Calculated properties

Compound & Symmetry & Case & Functional & Remark & Result \\
\hline
AlSe & C2/m, no. 12 & nanosheet, 4 layers & HSE06@PBE & - & E$_{vac}$ − E$_{VBM}$ 5.28 eV \\
TbLaTe$_{6}$ & Amm2, no. 38 & nanosheet, 2 layers & r²SCAN & not the ground state; doubtful: the cells may be in different spin or electronic states, so their differences needn't come from the stated change & DOS near E$_{F}$ (about ±0.2 eV) 0.430 states/eV per atom; degree of spin polarisation around E$_{F}$ -49.10 % \\
SnPb2SiCGe3 & Amm2 & (010) surface, 12.4 Å film & GGA-PBEsol & - & electron work function 4.41 eV \\
ordered Hf$_{0.5}$Zr$_{0.5}$O$_{2}$ & I-4m2, no. 119 & Y on the Zr site, 20% Y & r²SCAN+rVV10 & - & total spin moment per cell 1 μB; max. atomic spin moment m$_{s}$ 0.144 μB \\